At the HSE06-D3(BJ)//r2SCAN+rVV10 level, the reaction SiH2Cl* → SiH2* + Cl* (decomposition of an adsorbed fragment; the group's Cl moves to a surface Ge atom that is three or more bonds from its site, and its Si atom bonds to a surface Ge atom that is two bonds from its site) at the two atoms of one dimer (Ge-SiH2Cl and Ge-Cl) on otherwise clean Ge(001)-2×1, strained by −3.0% in its plane (2.41 nm² cell) (remark: not checked against measurements; a state with two lone dangling bonds may have a lower, spin-polarized form; other bonds change too; the reference surface relaxed to a lower form) shows a reaction energy (negative = exothermic) of 0.64 eV.
According to optB88-vdW//rev-vdW-DF2, the Al(CH3)2* fragmentation step giving Al(CH3)* + CH3* on an Co(0001) slab (remark: this method puts whole depositions too far uphill) has a ΔE of reaction with adsorbates at infinite separation of -0.44 eV.
At the r2SCAN+rVV10//rev-vdW-DF2 level, the IrO(CH2CHCHCH2)* fragmentation step giving IrO* + CH2CHCHCH2* on an Ir(100) slab (remark: this method puts whole depositions too far uphill) shows a ΔE of reaction with adsorbates at infinite separation of -1.14 eV.
According to HSE06-D3(BJ)//r2SCAN+rVV10, the reaction O-Zr(NMe2)3* + OH → O-Zr(NMe2)2(OH)* + NMe2 (ligand's substitution by a radical; following O-H* + Zr(NMe2)4 → O-Zr(NMe2)3* + HNMe2; the grafted Zr is bonded to one O and one OH of the surface) on hydroxylated α-cristobalite SiO2(101) with 4.9 single silanols per nm² (1.63 nm² cell) (remark: not checked against measurements; the starting surface has a lower form) has an overall reaction energy, from separated reactants to separated products of -1.64 eV.
According to rev-vdW-DF2, the reaction Hf(CH3OH)(MeCp)2N* → Hf(MeCp)2N* + CH3OH* on Hf/N-terminated HfN(100) (remark: this method puts whole depositions too far uphill; an adsorbate's ring lies on the surface, and has nearly left its metal) has a ΔE of reaction with adsorbates at infinite separation of -0.45 eV.
At the r2SCAN+rVV10//rev-vdW-DF2 level, the cleavage of CH3CCH3* into CH3CCH2* and H* on the Al/Cu-terminated (101) surface of θ-phase CuAl2 (remark: not checked against measurements) shows a ΔE of reaction with adsorbates at infinite separation of -0.31 eV.
At the r2SCAN+rVV10//rev-vdW-DF2 level, AlH(CH3)2* → AlH(CH3)* + CH3* on RuAl(100) with Al termination and a CH3 precoverage of 6.5 per nm² (1.07 nm² cell) (remark: this method puts whole depositions too far uphill; the layer rearranges into a higher form than its reference, and a lower one may exist) shows a ΔE of reaction with adsorbates at infinite separation of 0.77 eV.
At the rev-vdW-DF2 level, the reaction Ti(CH3)Cp2* → Ti(CH3)(Cp)* + (Cp)* on Si/Ti-terminated C54-TiSi2(131) (axes a < b < c) (remark: this method puts whole depositions too far uphill; an adsorbate's ring lies on the surface, and has nearly left its metal) shows a ΔE of reaction with adsorbates at infinite separation of -1.50 eV.
At the HSE06-D3(BJ)//r2SCAN+rVV10 level, the reaction O-H* + InMe3 → O-InMe2* + CH4 (first ligand exchange) on chlorinated α-Al2O3(0001), with 5.1 terminal Cl and 5.1 bridging OH per nm² (1.37 nm² cell) (remark: not checked against measurements) shows an energy of the separated products relative to the separated reactants of -1.35 eV.
According to ωB97M-V//r2SCAN+rVV10, the reaction GaCl3(g) → GaCl2* + Cl* (dissociative adsorption; GaCl2 goes to the Sb atom and Cl to the Al atom) at two bonded surface atoms (bare Al and bare Sb) on bare AlSb(110) surface (1.61 nm² cell) (remark: not checked against measurements; other bonds change too) has a ΔE_rxn from the separated reactants to the product of -2.15 eV.
According to RPBE//r2SCAN+rVV10, the reaction C2H5* + H* → C2H6(g) (recombinative desorption) at two top atoms that face each other across a trough (In-C2H5 and Sb-H) on otherwise clean InSb(110) (1.80 nm² cell) (remark: not checked against measurements) has an E_rxn to fully separated products of -1.48 eV, an energy change of reaction up to the adsorbed products of -1.33 eV and an energy cost of desorbing the gaseous product from the surface of -0.15 eV.
At the optB88-vdW//rev-vdW-DF2 level, the dissociation of adsorbed H2 into 2 H adatoms on Mo(321) with CH2CHCH2 preadsorbed at 2.7 nm⁻² (1.11 nm² cell) (remark: not checked against measurements) shows a ΔE of reaction with adsorbates at infinite separation of -1.11 eV.
According to rev-vdW-DF2, the reaction SiH2I2* → SiHI2* + H* on Co/Si-terminated CoSi(100) precovered with 2.6 acac per nm² (1.56 nm² cell, acac: acetylacetonate) (remark: not checked against measurements; it may split as it lands) has a ΔE of reaction with adsorbates at infinite separation of -0.16 eV.
According to RPBE//rev-vdW-DF2, the bond scission of adsorbed CH3C(O)2CHC(CH)O that gives CH3C(O)2CHC(C)O* and H* on rhodium (100) (remark: not checked against measurements) has a ΔE of reaction with adsorbates at infinite separation of -0.11 eV.
According to r2SCAN+rVV10, the reaction Si-C + HBr → Si-Br + H-C of one molecule with one Si-C bond in amorphous organosilicate dielectric (SiCOH) with a CH2 bridge fraction of 0.25 (model composition Si32C16O48H32) (mean over 3 typical bonds) (remark: this method missed its lab check on reaction energies; the glass is a bond-switching model) has a ΔrE relative to the infinitely separated molecule and glass, negative if exoergic of 0.27 eV.
At the HSE06-D3(BJ)//r2SCAN+rVV10 level, the etch step (*Ge)(*Si)(*SiH)GeH + Cl2(g) → (*Ge)(*SiH)GeHCl + *SiCl (Cl2 breaking the Ge-Si back bond) on Si0.5Ge0.5(100)-(2×1):H (one H per dimer atom) (at the Ge that starts bonded to H at 1.54, Si at 2.40, Si at 2.46 and Ge at 2.44 Å, whose 2.40 Å bond breaks, 1.22 nm² cell) (remark: not checked against measurements; one random arrangement of the alloy) shows a reaction energy ΔEr (product relative to isolated reactants) of -1.88 eV.
According to PBE0-D3(BJ) on r2SCAN+rVV10 geometries, the reaction Si-O + HBr → Si-Br + H-O of one molecule with one Si-O bond in a-SiOC (9 at.% C, H-free, Si42C10O64 supercell) (mean over 3 typical bonds) (remark: the same calculation in r2SCAN+rVV10 missed its lab check on reaction energies; the glass is a bond-switching model; at some sites the attacked bond doesn't fully break) has a ΔrE relative to the infinitely separated molecule and glass, negative if exoergic of 1.12 eV.
According to r2SCAN+rVV10//rev-vdW-DF2, the decomposition of Si2Cl6* into SiCl2SiCl3* and Cl* over the Mo/Si-terminated (110) facet of MoSi2 in its tetragonal phase (remark: not checked against measurements) has a ΔE of reaction with adsorbates at infinite separation of -0.94 eV.
According to r2SCAN+rVV10, the reaction Hf-O + HF → Hf-F + H-O of one molecule with one Hf-O bond in amorphous La2Hf2O7 (at one 2.03 Å bond picked for a low transition state, with the attacked Hf bonded to 6 O, and the leaving O to 1 Hf and 3 La at angles of 87°, 95° and 96° to the bond) (remark: this method missed its lab check on reaction energies; a learned potential made the glass; other bonds change too; the search is unsure in glasses with a metal; the molecule falls apart with no barrier; the attacked bond doesn't fully break; the energy may include a settling of the glass) has a ΔrE relative to the infinitely separated molecule and glass, negative if exoergic of -1.49 eV.
At the RPBE//rev-vdW-DF2 level, SiHOCH3* dissociation to CH3O* and SiH* on the Si termination of ZrSi2(021) (c < a < b setting) (remark: not checked against measurements) shows a ΔE of reaction with adsorbates at infinite separation of -0.85 eV.
At the rev-vdW-DF2 on r2SCAN+rVV10 geometries level, the reaction La-O + NH3 → La-NH2 + H-O of one molecule with one La-O bond in amorphous La2Si2O7 (at one 2.68 Å bond picked as typical, with the attacked La bonded to 7 O, and the leaving O to 1 Si and 3 La at angles of 88°, 102° and 105° to the bond) (remark: the same calculation in r2SCAN+rVV10 missed its lab check on reaction energies; a learned potential made the glass; other bonds change too; the search is unsure in glasses with a metal; includes a lasting rearrangement of the glass) shows a ΔrE relative to the infinitely separated molecule and glass, negative if exoergic of 1.42 eV.
At the RPBE//rev-vdW-DF2 level, the elementary reaction ZrF4(ads) + AlCl2(ads) → AlCl2F(ads) + ZrF3(ads) on the Al-terminated (110) surface of ZrAl3 (D0_23) (remark: this method puts whole depositions too far uphill) shows a ΔE of reaction with adsorbates at infinite separation of 0.31 eV.
According to r2SCAN+rVV10//rev-vdW-DF2, H loss from adsorbed AlH(CH3)2 to give Al(CH3)2* and H* on the Al/Ni termination of NiAl(110) after preadsorption of 7.5 CH3/nm² (0.94 nm² cell) (remark: this method puts whole depositions too far uphill; the layer rearranges into a lower form than its reference; an adsorbed state may be short-lived; the layer rearranges into a higher form than its reference, and a lower one may exist; the layer has a lower arrangement that the search missed) has a ΔE of reaction with adsorbates at infinite separation of 0.08 eV.
At the RPBE//rev-vdW-DF2 level, CH3CH2CCHCCHCH(a) → CHCHCCHC(a) + C2H5(a), CoSi2(110), Co/Si termination (remark: not checked against measurements) shows a ΔE of reaction with adsorbates at infinite separation of 0.63 eV.
At the r2SCAN+rVV10//rev-vdW-DF2 level, the reaction Al(CH3)2* + CuCl* → Al(CH3)2Cl* + Cu* on Al/Cu-terminated η2-CuAl(001) (axes b < c < a) (remark: this method puts whole depositions too far uphill) shows a ΔE of reaction with adsorbates at infinite separation of 0.14 eV.
According to optB88-vdW//rev-vdW-DF2, the step CH3CH2I* → CH3CHI* + H* on p-cymene-precovered Ru(0001) (0.6 p-cymene/nm²) (1.59 nm² cell, cymene: p-cymene) (remark: not checked against measurements) has a ΔE of reaction with adsorbates at infinite separation of 1.57 eV.
According to ωB97M-V//r2SCAN+rVV10, the reaction ZnEt* → Zn* + Et* (further dissociation; following ZnEt2 → ZnEt* + Et*; the grafted Zn is bonded to one O of the surface) on bare (-111) surface of monoclinic ZrO2 (1.33 nm² cell) (remark: not checked against measurements) has a reaction energy (negative = exothermic) of 2.17 eV.
According to RPBE//r2SCAN+rVV10, the reaction MgCp2 → Mg(C5H5)* + C5H5* (dissociative adsorption) on TiN(100) clean surface (1.16 nm² cell) (remark: not checked against measurements; a structure isn't fully relaxed) has a ΔE_rxn from the separated reactants to the product of 1.11 eV.
According to PBE0-D3(BJ) on r2SCAN+rVV10 geometries, the reaction Sn-O + H2 → Sn-H + H-O of one molecule with one Sn-O bond in amorphous-phase ZnSnO3 (lowest found in a search over such bonds) (remark: the same calculation in r2SCAN+rVV10 missed its lab check on reaction energies; a learned potential made the glass; the search is unsure in glasses with a metal; reducing the cations instead may be far more favourable; the attacked bond doesn't fully break) has a ΔrE relative to the infinitely separated molecule and glass, negative if exoergic of 0.03 eV.
At the optB88-vdW//rev-vdW-DF2 level, cleavage of hydrogen from surface-bound NiHCl, with NiCl and H both staying adsorbed, on Ni2Al3(10-11) terminated by aluminum (remark: this method puts whole depositions too far uphill) shows a ΔE of reaction with adsorbates at infinite separation of -0.07 eV.
At the rev-vdW-DF2 level, SiH3CH3* → SiH2CH3* + H* (MnP-type RhSi(011), b < a < c, Si-terminated, precovered with 12.6 Si nm⁻²) (1.58 nm² cell) (remark: not checked against measurements; the search may have missed a lower arrangement of the layer) shows a ΔE of reaction with adsorbates at infinite separation of -0.76 eV.
At the HSE06-D3(BJ)//r2SCAN+rVV10 level, the reaction BH2* → BH* + H* (decomposition of an adsorbed fragment; the group's H moves to a surface Si atom that is two bonds from its site) at two neighbouring atoms of a step's edge (Si-BH2 and bare Si) on 4H-SiC(000-1) with single-bilayer steps and hydrogen passivation everywhere but the reaction site (2.62 nm² cell) (remark: not checked against measurements) shows a reaction energy (negative = exothermic) of 0.43 eV.